Computed values

| Formula | Symmetry | Functional | Color coordinate L* | CIELAB red-green coordinate a* | Yellowness (b*) | CIELAB chroma C* |
|---|---|---|---|---|---|---|
| AlPd₄Y₂Si₃ | P-4m2 | r2SCAN | 75 | 1 | 6 | 6 |
| SrIrInSn | R3m | r2SCAN | 78 | -5 | 14 | 15 |
| Ni₄ZrHf | F-43m | r2SCAN | 84 | 1 | 10 | 10 |
| RhRu₃Y₄ | Pmmm | r2SCAN | 72 | 1 | 9 | 9 |
| Ru₅Ti₂SiB₂ | P4/mbm | r2SCAN | 78 | 1 | 1 | 1 |
| SnTiSe₃ | P2₁/m | r2SCAN+rVV10 | 65 | 0.00 | -5 | 5 |
| Mg2In6Sn | C2/m | r2SCAN | 94 | 0.00 | 0.00 | 0.00 |
| AuCr₂V₃ | P4/mmm | r2SCAN | 79 | 0.00 | -3 | 3 |